First-principles data

compound & space group & system & functional & largest local spin magnetic moment μ$_{spin}$ [Bohr magnetons] \\
\hline
pyrochlore Ca$_2$Sb$_2$O$_7$ & - & germanium replacing antimony, on 1 of 8 sublattice sites & DFT-r2SCAN & 0.235 \\
EuMoO$_4$ & C2/c & - & TASK & 6.364 \\